We ran r²SCAN on Zn2SnO4 (P4122) doped with 3.1×10^21 cm^-3 Ta on Zn sites (12.5% substitution) (periodic array of neutral dopants, site beside 6 O, at the undoped r2SCAN lattice, site symmetry 1, no spin-orbit coupling) (remark: not checked against measurements; its carriers are neither clearly free nor bound) and found that its mean energy of the second-lowest majority-spin Ta d level in the conduction band (above the valence band edge) is 4.99 eV, its bottom of the second-lowest majority-spin Ta d level in the conduction band (above the valence band edge) is 4.56 eV, its top of the second-lowest majority-spin Ta d level in the conduction band (above the valence band edge) is 5.54 eV, its filling of the second-lowest majority-spin Ta d level in the conduction band is 0.0 % and its share on Ta of the second-lowest majority-spin Ta d level in the conduction band is 52 %.